DFT results

Hf₂₄ZrSi₇O₆₄ (P-42m) by r²SCAN → average volume per atom 10.6 Å3/atom